Computed values

4H-SiC, (P(Si)–N(i)) defect complex, lowest-energy configuration for each charge state
functional: r2SCAN
remark: the pair may not be bound; not checked against measurements
lowest principal value of the elastic dipole (positive if it expands the crystal) (charge +2, Fermi level at the valence band top): 1.7 eV
middle principal value of the elastic dipole (positive if it expands the crystal) (charge +2, Fermi level at the valence band top): 7.8 eV
highest principal value of the elastic dipole (positive if it expands the crystal) (charge +2, Fermi level at the valence band top): 26.7 eV

bare monoclinic HfO2(-111), surface Hf atom (bonded to 6 O and H, and to C of the adsorbate; 1.5 Å below the adsorbate-free surface's top heavy atom) beside intact adsorbed ZrCp(NMe2)3, coverage 0.76 per nm²
functional: r2SCAN on r2SCAN+rVV10 geometries
Bader charge of Hf (ground state): 2.60 e
Bader charge of Hf (with the core hole, counting its charge): 2.73 e

bixbyite In2O3 (Ia-3), (Mo(In)–O(i)) defect complex, charge 0, spin 1/2, on the In site with 6 O at a mean 2.19 Å, about C1 symmetry, nucleus: In with 7 O at 2.14 to 2.30 Å, 3.52 Å from the atom with the most spin
functional: r2SCAN on HSE06 geometries
quadrupole coupling eQVzz/h of ¹¹⁵In: 125 MHz
net spin on the atom (in its Voronoi cell): 0.006 electrons

Ga7AlAs8 (F-43m), Pb on Al's site, an ordered alloy
functional: G0W0@r2SCAN + r2SCAN relaxation energies
remark: spin-orbit coupling matters here, and is left out; not converged with the cell's size; not checked against measurements
transition level above valence band (+1/0): 1.47 eV

dissociation step H2(a) → 2 H(a) over Ir(211) with a Cp ligand density of 2.2 nm⁻², cell cross-section 1.82 nm^2
functional: harmonic transition-state theory on r2SCAN+rVV10//rev-vdW-DF2
remark: the same calculation in rev-vdW-DF2 missed its lab check on clean surfaces' barriers; the saddle is mainly another motion than the bond's breaking
log10 of the backward rate constant in s⁻¹ (300 °C, per site at unit coverages): 2.0

initially bare WO3(001) (monoclinic phase), 0.9 O/nm² exchanged, 2 Cl in for every O out, 1.08 nm^2 surface supercell
functional: r2SCAN+rVV10
remark: from a provisional projection
mean Cl-W ICOHP (added Cl bonded to 1 W): -4.91 eV
mean Cl-W bond order ICOBI (added Cl bonded to 1 W): 0.83

bare Pt(111), ordered monolayer of the phosphonic acid C6H6F9O3P (R-PO(OH)2 → RPO3H* + ½ H2, R = 1H,1H,2H,2H-perfluorohexyl), 3.75 molecules per nm², 1 per cell
functional: rev-vdW-DF2
remark: this kind of calculation missed its lab check; such changes were mostly too negative
change in work function on coating: 0.01 eV

three-coordinated Si dangling-bond site (all three neighbours O) near the interface of SiO2 on a Si(001) substrate, interface model 3, 3.6 Å into the amorphous SiO2 from interface 2, total charge 0, reaction: Si-H + H2O → Si-OH + H2
functional: HISS
remark: one path at one site in one model; an end point may not be fully relaxed; not checked against measurements
energy of the initial state relative to the neutral passivated site alone and H2O in the gas: -0.17 eV
energy of the transition state relative to the neutral passivated site alone and H2O in the gas: 1.52 eV
energy of the final state relative to the neutral passivated site alone and H2O in the gas: -0.81 eV